| Crystal | System | Theory | Remark | Result |
|---|---|---|---|---|
| anatase TiO2 with 2 Gd for Ti and 1 O vacancy in 8 formula units | lowest arrangement found, stress-free, space group P1, the ideal anatase cell's axes a ≤ b | r2SCAN+rVV10 | not checked against measurements; the anatase cell is probably only metastable; the anatase cell is partly reconstructed; an anion lies between two sites, so this means little; includes local shifts around the defects | mean polar displacement of Ti along a 0.083 Å; mean polar displacement of Ti along b 0.072 Å; mean polar displacement of Ti along c 0.091 Å; ionic polarization from formal charges 26.2 μC/cm² |
| rutile-phase TiO2 with 1 substitutional Zr on the Ti sublattice per 8-formula-unit supercell | (110) thin film strained to match RuO2 in plane, space group P1, a ≤ b in the ideal rutile setting | r2SCAN+rVV10 | not checked against measurements; functionals give different space groups; for one orientation of the dopants; undoped rutile TiO2 comes out much too soft; includes local shifts around the defects | mean polar displacement of Ti along a 0.016 Å; mean polar displacement of Ti along b 0.009 Å; mean polar displacement of Ti along c 0.018 Å |
| anatase TiO2:Er (2 Er replacing Ti, 1 O vacancy, 12-formula-unit cell) | relaxed to zero stress, lowest-energy configuration sampled, SG P1, axes as in ideal anatase, a ≤ b | r2SCAN+rVV10 | not checked against measurements; includes local shifts around the defects | mean polar displacement of Ti along a 0.010 Å; mean polar displacement of Ti along b 0.012 Å; mean polar displacement of Ti along c 0.007 Å |
| SrTiO3-based perovskite alloy with 1 In on the Ti sublattice and 1 F on the O sublattice per 4 formula units | zero-stress geometry in P1, lowest-energy atomic arrangement found, axes chosen so that apc ≤ bpc ≤ cpc | LDA | not checked against measurements; omits the quantum motion that keeps real SrTiO3 non-polar; includes local shifts around the defects | mean polar displacement of Ti along a 0.008 Å; mean polar displacement of Ti along b 0.009 Å; mean polar displacement of Ti along c 0.053 Å |
| SrTiO3-based perovskite alloy with 1 La on the Sr sublattice and 1 Ga on the Ti sublattice per 8 formula units | single SQS, zero stress, space group P1, pseudocubic axes with a ≤ b ≤ c | PBEsol | not checked against measurements; functionals disagree on how polar it is; omits the quantum motion that keeps real SrTiO3 non-polar; includes local shifts around the defects | mean polar displacement of Ti along a 0.007 Å; mean polar displacement of Ti along b 0.026 Å; mean polar displacement of Ti along c 0.018 Å |
| perovskite SrTiO3 with 1 Hf for Ti in 4 formula units | (111) film at 0% biaxial strain, space group P1, pseudocubic axes a ≤ b ≤ c | PBEsol | not checked against measurements; for one orientation of the dopants; omits the quantum motion that keeps real SrTiO3 non-polar; includes local shifts around the defects | mean polar displacement of Ti along a 0.050 Å; mean polar displacement of Ti along b 0.048 Å; mean polar displacement of Ti along c 0.085 Å |
| RP-phase Sr3Ti2O7 with 2 Zr_Ti per 2 f.u. | lowest arrangement found, stress-free, space group P21, the ideal Ruddlesden-Popper cell's axes a ≤ b | LDA | not checked against measurements; functionals disagree on whether it's polar; includes local shifts around the defects | mean polar displacement of Ti along a 0.005 Å; mean polar displacement of Ti along b 0.005 Å; mean polar displacement of Ti along c 0.000 Å |
| 8-formula-unit CaTiO3 perovskite supercell with 5 Hf substituted for Ti | single SQS, zero stress, space group P1, pseudocubic axes with a ≤ b ≤ c | r2SCAN+rVV10 | not checked against measurements; includes local shifts around the defects | mean polar displacement of Ti along a 0.000 Å; mean polar displacement of Ti along b 0.074 Å; mean polar displacement of Ti along c 0.073 Å |
| 8-formula-unit SrTiO3 perovskite supercell with 4 Ca substituted for Sr | epitaxial (110) film, in-plane biaxial strain of -2%, single quasirandom supercell in space group Pm, a ≤ b in pseudocubic notation | LDA | not checked against measurements; the perovskite cell's tilts and polarity may come from its cation order; for one orientation of the dopants; omits the quantum motion that keeps real SrTiO3 non-polar; includes local shifts around the defects | mean polar displacement of Ti along a 0.013 Å; mean polar displacement of Ti along b 0.123 Å; mean polar displacement of Ti along c 0.000 Å |
| perovskite BaTiO3 with 6 Zr for Ti in 8 formula units | one quasi-random cell, stress-free, space group P4mm, pseudocubic axes a ≤ b ≤ c | r2SCAN+rVV10 | not checked against measurements; its symmetry isn't settled; includes local shifts around the defects | mean polar displacement of Ti along a 0.000 Å; mean polar displacement of Ti along b 0.000 Å; mean polar displacement of Ti along c 0.174 Å |
| anatase TiO2 co-doped with 1 Ga on Ti and 1 Cl on O sites per 8 formula units | relaxed to zero stress, lowest-energy configuration sampled, SG P1, axes as in ideal anatase, a ≤ b | r2SCAN+rVV10 | not checked against measurements; includes local shifts around the defects | mean polar displacement of Ti along a 0.016 Å; mean polar displacement of Ti along b 0.163 Å; mean polar displacement of Ti along c 0.023 Å; ionic polarization from formal charges 16.8 μC/cm² |
| perovskite SrTiO3 with 2 Hf for Ti in 8 formula units | one quasi-random cell, stress-free, space group Cmc21, pseudocubic axes a ≤ b ≤ c | LDA | not checked against measurements; functionals give different space groups; omits the quantum motion that keeps real SrTiO3 non-polar; includes local shifts around the defects | mean polar displacement of Ti along a 0.000 Å; mean polar displacement of Ti along b 0.000 Å; mean polar displacement of Ti along c 0.096 Å |
| TiO2:Al (rutile, 2 Al_Ti + 1 V_O in 8 f.u.) | most stable configuration found, (100)-oriented film, +2% in-plane biaxial strain, P1 symmetry, axes of the ideal rutile cell | r2SCAN+rVV10 | not checked against measurements; undoped rutile TiO2 comes out much too soft; includes local shifts around the defects | mean polar displacement of Ti along a 0.040 Å; mean polar displacement of Ti along b 0.045 Å; mean polar displacement of Ti along c 0.058 Å; ionic polarization from formal charges 14.4 μC/cm² |
| Sr2TiO4 in the Ruddlesden-Popper structure | (001) film clamped to the lattice of SrMoO3, space group Fmm2, the ideal Ruddlesden-Popper cell's axes a ≤ b | LDA | not checked against measurements; functionals disagree on how polar it is; its symmetry isn't settled | mean polar displacement of Ti along a 0.017 Å; mean polar displacement of Ti along b 0.017 Å; mean polar displacement of Ti along c 0.000 Å |
| rutile TiO2 | (110) film strained 50% of the way to the lattice of SnO2, space group Ima2, the ideal rutile cell's axes a ≤ b | r2SCAN+rVV10 | not checked against measurements; undoped rutile TiO2 comes out much too soft | mean polar displacement of Ti along a 0.000 Å; mean polar displacement of Ti along b 0.000 Å; mean polar displacement of Ti along c 0.117 Å |
| 12-formula-unit rutile TiO2 cell containing 3 Sc in place of Ti and 1 more in interstitial positions | most stable configuration found, cell and ions fully relaxed, P1 symmetry, ideal rutile axes (a ≤ b) | PBEsol | not checked against measurements; the rutile cell can't hold a distortion that may lower it; undoped rutile TiO2 comes out much too soft; includes local shifts around the defects | mean polar displacement of Ti along a 0.020 Å; mean polar displacement of Ti along b 0.052 Å; mean polar displacement of Ti along c 0.028 Å; ionic polarization from formal charges 9.5 μC/cm² |
| CaTiO3-based perovskite alloy with 1 Ga on the Ti sublattice and 1 F on the O sublattice per 8 formula units | zero-stress geometry in P1, lowest-energy atomic arrangement found, axes chosen so that apc ≤ bpc ≤ cpc | LDA | not checked against measurements; functionals disagree on how polar it is; includes local shifts around the defects | mean polar displacement of Ti along a 0.009 Å; mean polar displacement of Ti along b 0.001 Å; mean polar displacement of Ti along c 0.028 Å |
| anatase TiO2:Lu (2 Lu replacing Ti, 1 O vacancy, 12-formula-unit cell) | relaxed to zero stress, lowest-energy configuration sampled, SG P1, axes as in ideal anatase, a ≤ b | PBEsol | not checked against measurements; includes local shifts around the defects | mean polar displacement of Ti along a 0.011 Å; mean polar displacement of Ti along b 0.008 Å; mean polar displacement of Ti along c 0.007 Å; ionic polarization from formal charges 2.1 μC/cm² |
| perovskite-type BaTiO3 | (001) film, -3% epitaxial strain, P4mm structure, pseudocubic cell with a ≤ b | LDA | not checked against measurements | mean polar displacement of Ti along a 0.000 Å; mean polar displacement of Ti along b 0.000 Å; mean polar displacement of Ti along c 0.206 Å |
| TiO2:Sc (rutile, 2 Sc_Ti + 1 V_O in 8 f.u.) | most stable candidate in the search, (101) layer of P1 symmetry locked in plane to the MoO2 lattice, rutile prototype axes | LDA | not checked against measurements; undoped rutile TiO2 comes out much too soft; includes local shifts around the defects | mean polar displacement of Ti along a 0.053 Å; mean polar displacement of Ti along b 0.064 Å; mean polar displacement of Ti along c 0.000 Å; ionic polarization from formal charges 7.4 μC/cm² |
| perovskite-type SrTiO3 | (110) film at -2% biaxial strain, space group Imm2, pseudocubic axes a ≤ b | PBEsol | not checked against measurements; functionals disagree on whether it's polar; omits the quantum motion that keeps real SrTiO3 non-polar | mean polar displacement of Ti along a 0.034 Å; mean polar displacement of Ti along b 0.035 Å; mean polar displacement of Ti along c 0.000 Å |
| TiO2:Ga (rutile, 2 Ga_Ti + 1 V_O in 8 f.u.) | lowest-energy configuration found, (110) film under +2% biaxial strain, space group P1, ideal rutile axes with a ≤ b | r2SCAN+rVV10 | not checked against measurements; for one orientation of the dopants; undoped rutile TiO2 comes out much too soft; includes local shifts around the defects | mean polar displacement of Ti along a 0.096 Å; mean polar displacement of Ti along b 0.002 Å; mean polar displacement of Ti along c 0.066 Å |
| rutile TiO2 with 2 Al for Ti and 1 O vacancy in 16 formula units | lowest arrangement found, (100) film clamped to the lattice of RuO2, space group P1, the ideal rutile cell's axes | LDA | not checked against measurements; the rutile cell can't hold a distortion that may lower it; undoped rutile TiO2 comes out much too soft; includes local shifts around the defects | mean polar displacement of Ti along a 0.041 Å; mean polar displacement of Ti along b 0.040 Å; mean polar displacement of Ti along c 0.102 Å |
| lanthanum- and vanadium-doped TiO2 anatase (1 La and 1 V in place of titanium in 8 formula units) | lowest-energy configuration found, zero stress, space group Cm, ideal anatase axes with a ≤ b | LDA | not checked against measurements; functionals give different space groups; includes local shifts around the defects | mean polar displacement of Ti along a 0.053 Å; mean polar displacement of Ti along b 0.000 Å; mean polar displacement of Ti along c 0.030 Å |
| rutile-type TiO2–SnO2 superlattice with (100) interfaces | 2/2 cation-layer stacking, stress-free Pc structure, axes of the ideal rutile cell | PBEsol | not checked against measurements; undoped rutile TiO2 comes out much too soft | mean polar displacement of Ti along a 0.000 Å; mean polar displacement of Ti along b 0.011 Å; mean polar displacement of Ti along c 0.174 Å |
| TiO2:Al (rutile, 2 Al_Ti + 1 V_O in 16 f.u.) | lowest-energy configuration found, (110) film epitaxially strained to MoO2, space group P1, axes of the ideal rutile cell with a ≤ b | PBEsol | not checked against measurements; the rutile cell can't hold a distortion that may lower it; functionals disagree on whether it's polar; for one orientation of the dopants; undoped rutile TiO2 comes out much too soft; includes local shifts around the defects | mean polar displacement of Ti along a 0.033 Å; mean polar displacement of Ti along b 0.038 Å; mean polar displacement of Ti along c 0.018 Å |
| anatase TiO2 with 1 Mg for Ti and 1 O vacancy in 8 formula units | lowest arrangement found, stress-free, space group Cm, the ideal anatase cell's axes a ≤ b | PBEsol | not checked against measurements; the anatase cell is probably only metastable; an anion lies between two sites, so this means little; includes local shifts around the defects | mean polar displacement of Ti along a 0.000 Å; mean polar displacement of Ti along b 0.024 Å; mean polar displacement of Ti along c 0.001 Å |
| anatase TiO2:B (2 B replacing Ti, 1 O vacancy, 12-formula-unit cell) | relaxed to zero stress, lowest-energy configuration sampled, SG P1, axes as in ideal anatase, a ≤ b | LDA | not checked against measurements; an anion lies between two sites, so this means little; includes local shifts around the defects | mean polar displacement of Ti along a 0.006 Å; mean polar displacement of Ti along b 0.011 Å; mean polar displacement of Ti along c 0.045 Å; ionic polarization from formal charges 27.4 μC/cm² |
| TiO2:La (rutile, 2 La_Ti + 1 V_O in 8 f.u.) | lowest-energy configuration found, (110) film epitaxially strained to SnO2, space group P1, axes of the ideal rutile cell with a ≤ b | PBEsol | not checked against measurements; the rutile cell is probably only metastable; the rutile cell is partly reconstructed; functionals disagree on how polar it is; for one orientation of the dopants; undoped rutile TiO2 comes out much too soft; includes local shifts around the defects | mean polar displacement of Ti along a 0.017 Å; mean polar displacement of Ti along b 0.010 Å; mean polar displacement of Ti along c 0.009 Å; ionic polarization from formal charges 3.6 μC/cm² |
| rutile TiO2 with 1 Ti replaced by Al and 1 interstitial hydrogen in a supercell of 8 formula units | lowest-energy configuration found, (110) film epitaxially strained to SnO2, space group P1, axes of the ideal rutile cell with a ≤ b | r2SCAN+rVV10 | not checked against measurements; undoped rutile TiO2 comes out much too soft; includes local shifts around the defects | mean polar displacement of Ti along a 0.058 Å; mean polar displacement of Ti along b 0.047 Å; mean polar displacement of Ti along c 0.083 Å |
| perovskite PbTiO3 | (001) film at 0% biaxial strain, space group Amm2, pseudocubic axes a ≤ b | PBEsol | not checked against measurements | mean polar displacement of Ti along a 0.182 Å; mean polar displacement of Ti along b 0.182 Å; mean polar displacement of Ti along c 0.000 Å |
| (110) superlattice composed of the perovskites SrTiO3 and CaTiO3 | repeat unit of 1 then 1 cation planes, zero applied stress, space group P42mc, axes a ≤ b of the pseudocubic cell | LDA | not checked against measurements; omits the quantum motion that keeps real SrTiO3 non-polar | mean polar displacement of Ti along a 0.000 Å; mean polar displacement of Ti along b 0.000 Å; mean polar displacement of Ti along c 0.127 Å |